Simulation summary

When the C-C pair (C_O–C_O) in monoclinic ZrO2 (charge +1, spin 1/2, on the O site with 3 Zr at a mean 2.09 Å and the O site with 3 Zr at a mean 2.09 Å, about C1 symmetry, nucleus: Zr with 5 O at 2.09 to 2.20 Å and 2 C at 2.24 to 2.33 Å, 2.33 Å from the atom with the most spin) is calculated with r2SCAN on HSE06 geometries (remark: hardly checked against measurements for such a metal; the orbital term is left out, and may be large; the isotropic part lacks core polarization; in a test radical the isotropic part was over 25% off the all-electron value), the anisotropic component (A∥ − A_iso)/2 of the ⁹¹Zr hyperfine tensor is -15.3 MHz.